DFT-r2SCAN predicts that fluorite-type lutetium dihydride [Fm-3m, no. 225] (+1% biaxial strain parallel to (111)) has a density of states within about 0.2 eV of the Fermi level of 0.184 states/eV per atom, a mean Fermi velocity of 7.616 10⁵ m/s, an energy relative to the unstrained cell of 1.066 meV/atom and a mean in-plane stress, positive in tension of 2.308 GPa. vdW-DF-cx gives Pd<sub>3</sub>Hg [Pm-3m, no. 221] a density of states within about 0.2 eV of the Fermi level of 0.983 states/eV per atom and a mean Fermi velocity of 3.542 10⁵ m/s. DFT-PBEsol predicts that AuCuSn<sub>2</sub> [Imm2, no. 44] (+3% biaxial strain parallel to (100)) has a density of states within about 0.2 eV of the Fermi level of 0.364 states/eV per atom. DFT-r2SCAN predicts that HfZrNbN<sub>3</sub> [I4mm, no. 107] has a density of states within about 0.2 eV of the Fermi level of 0.335 states/eV per atom.